PET-OMat-S (machine-learned potential) gives YPt2Zn3 (space group P6/mmm) an elastic modulus C44 of 43.50 GPa, a Poisson's ratio ν_H in the Hill approximation of 0.324, a polycrystalline longitudinal sound velocity of 4.113 km s⁻¹, a polycrystalline shear wave velocity of 2.099 km s⁻¹ and a Debye temperature from elastic constants of 269.8 K.
MACE-MPA-0 (machine-learned potential) predicts that tetragonal HgMn₆Te₇ (space group I4̄m2) has an elastic modulus C44 of 16.62 GPa, a Poisson's ratio ν_H in the Hill approximation of 0.357, a polycrystalline longitudinal sound velocity of 3.310 km s⁻¹, a polycrystalline shear wave velocity of 1.559 km s⁻¹ and a Debye temperature from elastic constants of 161.9 K.
PET-OMat-S+D3(BJ) (machine-learned potential) gives BGa3Al3Sb7 (space group R3m) an elastic modulus C44 of 26.13 GPa, a Poisson's ratio ν_H in the Hill approximation of 0.276, a calculated Vickers hardness (empirical relation) of 4.436 GPa, a polycrystalline longitudinal sound velocity of 4.355 km s⁻¹, a polycrystalline shear wave velocity of 2.424 km s⁻¹ and a Debye temperature from elastic constants of 266.7 K.
PET-OMat-S (machine-learned potential) gives tetragonal CoAu₇ (space group I4/mmm) (remark: not the ground state) an elastic modulus C44 of 24.94 GPa, a Poisson's ratio ν_H in the Hill approximation of 0.442, a polycrystalline longitudinal sound velocity of 2.997 km s⁻¹, a polycrystalline shear wave velocity of 0.967 km s⁻¹ and a Debye temperature from elastic constants of 126.8 K.
MACE-MPA-0 (machine-learned potential) predicts that hexagonal CoCuSb₃ (space group P6₃mc) has an elastic modulus C44 of 24.60 GPa, a Poisson's ratio ν_H in the Hill approximation of 0.378, a polycrystalline longitudinal sound velocity of 3.858 km s⁻¹, a polycrystalline shear wave velocity of 1.709 km s⁻¹ and a Debye temperature from elastic constants of 209.3 K.
MACE-MPA-0 (machine-learned potential) predicts that rhombohedral Sc₄PdAu₂Ga (space group R3̄m) has an elastic modulus C44 of 30.82 GPa, a Poisson's ratio ν_H in the Hill approximation of 0.311, a polycrystalline longitudinal sound velocity of 3.973 km s⁻¹, a polycrystalline shear wave velocity of 2.081 km s⁻¹ and a Debye temperature from elastic constants of 258.5 K.
PET-OMat-S (machine-learned potential) gives tetragonal Nb₃Ag (space group P4/nmm) an elastic modulus C44 of 15.21 GPa, a Poisson's ratio ν_H in the Hill approximation of 0.415, a polycrystalline longitudinal sound velocity of 4.491 km s⁻¹, a polycrystalline shear wave velocity of 1.709 km s⁻¹ and a Debye temperature from elastic constants of 219.4 K.
MACE-MPA-0 (machine-learned potential) predicts that tetragonal Cd₄SnSe₅ (space group I4/mmm) has an elastic modulus C44 of 20.65 GPa, a Poisson's ratio ν_H in the Hill approximation of 0.306, a polycrystalline longitudinal sound velocity of 3.597 km s⁻¹, a polycrystalline shear wave velocity of 1.901 km s⁻¹ and a Debye temperature from elastic constants of 218.2 K.
SevenNet-l3i5+D3(BJ) (machine-learned potential) gives trigonal NaMgBiI₆ (space group P312) an elastic modulus C44 of 6.94 GPa, a Poisson's ratio ν_H in the Hill approximation of 0.338, a polycrystalline longitudinal sound velocity of 2.456 km s⁻¹, a polycrystalline shear wave velocity of 1.214 km s⁻¹ and a Debye temperature from elastic constants of 120.7 K.
SevenNet-l3i5 (machine-learned potential) predicts that RbYIn2I6 (space group R3) (remark: doubtful: it relaxed to a cell whose proportions differ from the given one's by over 8%) has an elastic modulus C44 of 3.74 GPa, a Poisson's ratio ν_H in the Hill approximation of 0.330, a polycrystalline longitudinal sound velocity of 1.464 km s⁻¹, a polycrystalline shear wave velocity of 0.737 km s⁻¹ and a Debye temperature from elastic constants of 64.51 K.
PET-OMat-S (machine-learned potential) gives hexagonal CaAuP (space group P6̄m2) an elastic modulus C44 of 26.65 GPa, a Poisson's ratio ν_H in the Hill approximation of 0.302, a polycrystalline longitudinal sound velocity of 4.025 km s⁻¹, a polycrystalline shear wave velocity of 2.143 km s⁻¹ and a Debye temperature from elastic constants of 257.4 K.
SevenNet-l3i5 (machine-learned potential) gives La3Mg4Tb (space group P4/mmm) an elastic modulus C44 of 20.83 GPa and a Poisson's ratio ν_H in the Hill approximation of 0.376.
PET-OMat-S (machine-learned potential) predicts that tetragonal MnFe₃Ni₁₂ (space group P4/mmm) (on the lattice of MnPd3Ni12) has an elastic modulus C44 of 103.7 GPa, a Poisson's ratio ν_H in the Hill approximation of 0.271, a polycrystalline longitudinal sound velocity of 5.428 km s⁻¹, a polycrystalline shear wave velocity of 3.044 km s⁻¹ and a Debye temperature from elastic constants of 442.9 K.
SevenNet-0 (machine-learned potential) gives trigonal LaCeCu₂Si₂ (space group P3̄m1) an elastic modulus C44 of 28.10 GPa, a Poisson's ratio ν_H in the Hill approximation of 0.356, a polycrystalline longitudinal sound velocity of 4.391 km s⁻¹, a polycrystalline shear wave velocity of 2.074 km s⁻¹ and a Debye temperature from elastic constants of 253.6 K.
DFT-r2SCAN predicts that tetragonal MgIn₂ (space group I4/mmm) has an elastic modulus C44 of -4.04 GPa.
MACE-MPA-0 (machine-learned potential) gives tetragonal TaAg₅Zn₄ (space group P4/mmm) an elastic modulus C44 of 43.81 GPa, a Poisson's ratio ν_H in the Hill approximation of 0.359, a polycrystalline longitudinal sound velocity of 3.557 km s⁻¹, a polycrystalline shear wave velocity of 1.669 km s⁻¹ and a Debye temperature from elastic constants of 220.5 K.
DFT-r2SCAN predicts that cubic Li₂NiIn (space group F4̄3m) has an elastic modulus C44 of 48.88 GPa, a Poisson's ratio ν_H in the Hill approximation of 0.289, a polycrystalline longitudinal sound velocity of 4.372 km s⁻¹, a polycrystalline shear wave velocity of 2.380 km s⁻¹ and a Debye temperature from elastic constants of 323.1 K.
DFT-r2SCAN gives tetragonal Ba₅Sn (space group P4/mmm) (on the lattice of Ba5Ga) an elastic modulus C44 of 6.34 GPa, a Poisson's ratio ν_H in the Hill approximation of 0.324, a polycrystalline longitudinal sound velocity of 2.116 km s⁻¹, a polycrystalline shear wave velocity of 1.079 km s⁻¹ and a Debye temperature from elastic constants of 94.97 K.
PET-OMAD-S (machine-learned potential) gives trigonal NaAg₂LaP₂ (space group P3̄m1) an elastic modulus C44 of 24.57 GPa, a Poisson's ratio ν_H in the Hill approximation of 0.224, a polycrystalline longitudinal sound velocity of 3.953 km s⁻¹, a polycrystalline shear wave velocity of 2.358 km s⁻¹ and a Debye temperature from elastic constants of 283.4 K.
Stillinger-Weber (force field) predicts that Cd2Zn2SSe3 (space group R3m) has an elastic modulus C44 of 28.93 GPa, a Poisson's ratio ν_H in the Hill approximation of 0.284, a polycrystalline longitudinal sound velocity of 4.503 km s⁻¹, a polycrystalline shear wave velocity of 2.475 km s⁻¹ and a Debye temperature from elastic constants of 283.4 K.
PET-OMat-S (machine-learned potential) predicts that tetragonal CdTaNi₂ (space group P4/mmm) has an elastic modulus C44 of 53.76 GPa, a Poisson's ratio ν_H in the Hill approximation of 0.331, a polycrystalline longitudinal sound velocity of 4.193 km s⁻¹, a polycrystalline shear wave velocity of 2.108 km s⁻¹ and a Debye temperature from elastic constants of 284.0 K.
SevenNet-0 (machine-learned potential) gives hexagonal TiFeSb (space group P6₃mc) (remark: doubtful: it relaxed to a cell whose proportions differ from the given one's by over 8%) an elastic modulus C44 of 38.83 GPa, a Poisson's ratio ν_H in the Hill approximation of 0.399, a polycrystalline longitudinal sound velocity of 4.662 km s⁻¹, a polycrystalline shear wave velocity of 1.914 km s⁻¹ and a Debye temperature from elastic constants of 252.4 K.
PET-OMat-S (machine-learned potential) predicts that tetragonal PtPd₃Ni₄ (space group I4/mmm) has an elastic modulus C44 of 105.7 GPa, a Poisson's ratio ν_H in the Hill approximation of 0.331, a polycrystalline longitudinal sound velocity of 4.867 km s⁻¹, a polycrystalline shear wave velocity of 2.449 km s⁻¹ and a Debye temperature from elastic constants of 345.8 K.
PET-OMat-S (machine-learned potential) gives rhombohedral Sc₄CoAg₂Ga (space group R3̄m) an elastic modulus C44 of 29.94 GPa, a Poisson's ratio ν_H in the Hill approximation of 0.340, a polycrystalline longitudinal sound velocity of 4.689 km s⁻¹, a polycrystalline shear wave velocity of 2.311 km s⁻¹ and a Debye temperature from elastic constants of 291.0 K.